compound	space group	case	method	remark	result	experiment
CuPt-ordered In0.5Ga0.5P	-	-	DFT (LDA)	-	mean atomic volume 22.3 A^3/atom	-
CuAu-I-type PtMn	-	-	WC	-	magnetic moment per atom 2.19 μ_B/atom	-
In2GaSb3	#44	-	LAK	doubtful: the gap is so narrow that the bands may be inverted	harmonic mean of the directional hole effective masses 0.055 mₑ	-
4H-ZnS	-	(11-20) slab, t_film = 3.8 Å	HSE06@PBE	-	valence band maximum below the vacuum level 7.08 eV	ZnS (phase not stated): ionisation energy 7.5 eV (photothreshold)
Fe3PtNi2	#65	-	EAM (force field)	-	Hill-averaged shear modulus GH 45.31 GPa; Young's modulus (Voigt–Reuss–Hill average) 124.2 GPa; isotropic Poisson ratio (VRH) 0.370; polycrystalline P-wave velocity 4.372 km s⁻¹; polycrystalline transverse sound velocity 1.984 km s⁻¹; elastic-constant Debye temperature TD 294.7 K	-
SnGe4STe4	#8	(010) slab, t_film = 6.3 Å	DFT (LDA)	-	electron affinity 4.52 eV	-
TiNbN2	#141	(001) slab, t_film = 8.6 Å	MACE-MPA-0 (machine-learned potential)	-	surface energy per unit area 1.03 J m-2	-
B2SbAs	R3m	neutral B vacancy (next to 3 As and 1 Sb), 32-atom cell	DFT-r2SCAN	-	average outward breathing displacement of the defect's nearest neighbours 0.010 Å; max. displacement of host atoms 0.127 Å	-
MgHfO3	R-3	-	MACE-MPA-0 (machine-learned potential)	-	Hill-averaged shear modulus GH 73.58 GPa; Young's modulus (Voigt–Reuss–Hill average) 188.5 GPa; C11 276.0 GPa; C12 114.4 GPa; C13 76.82 GPa; C33 218.5 GPa	-
NaLiTaNbO6	R3	-	DFT-PBEsol	-	crystallographic density Dx 5.868 g/cm^3; mean distance to the closest neighbouring atom 1.975 Å; lattice parameter a 5.336 Å; c lattice constant 13.76 Å; mean nearest-neighbour (NN) distance of tantalum for a coordination number of 6 1.992 Å; mean nearest-neighbour (NN) distance of niobium for a coordination number of 6 1.991 Å	-
TiSi3O8	#71	F atom occupying an O lattice site (F_O) (site 2 of 3), 1-in-24 replacement	mBJ	-	total magnetization of the cell 1 Bohr magnetons; maximum spin magnetic moment on a single atom 0.413 Bohr magnetons	-
Cu3In2AlO6	#12	(100) slab, t_film = 7.0 Å	DFT-PBEsol	-	electron affinity 5.49 eV	-